| crystal | system | method | remark | energy of the transition state relative to the gas-phase reactant [eV] |
|---|---|---|---|---|
| reaction Ir(EtCp)(cod)* → Ir(cod)* + (EtCp)* on Ir(211) precovered with 1.1 (EtCp) per nm² | 1.82 nm² cell, cod: 1,5-cyclooctadiene | rev-vdW-DF2 | this method missed its lab check on clean surfaces' barriers; the barrier may be far too high, as the path may not begin at the reactant's lowest pose; the layer rearranges into a higher form than its reference, and a lower one may exist; the search may have missed a lower arrangement of the layer; the path may rise further; any barrier to entering the layer is left out; only an estimate, as no saddle converged | -0.49 |
| surface reaction (CH<sub>3</sub>)<sub>3</sub>CNH<sub>2</sub>_ads → CH<sub>3</sub>C(CH<sub>2</sub>)(CH<sub>3</sub>)NH<sub>2</sub>_ads + H_ads on Mo(110) with 2.7 × 10¹⁴ cm⁻² of preadsorbed CH<sub>2</sub>CHCH<sub>2</sub> | supercell area of 1.12 nm² | RPBE//rev-vdW-DF2 | any barrier to entering the layer is left out | 1.29 |
| acac loss from adsorbed Ru(acac)2(CO)<sub>2</sub>, giving Ru(acac)(CO)<sub>2</sub>* and acac*, over Ru(0001) at a precoverage of 7.5 O atoms per nm² | 1.59 nm² cell, acac: acetylacetonate | optB88-vdW//rev-vdW-DF2 | the same calculation in rev-vdW-DF2 missed its lab check on clean surfaces' barriers; any barrier to entering the layer is left out; only an estimate, as no saddle converged | -1.18 |
| reaction Rh(CH2CHCHCH2)(Cp)* → Rh(Cp)* + CH2CHCHCH2* on Rh(111) precovered with 10.2 O per nm² | supercell area of 1.57 nm² | RPBE//rev-vdW-DF2 | any barrier to entering the layer is left out; DFT didn't follow the whole path; the top lies below the separated reactants or products | 0.94 |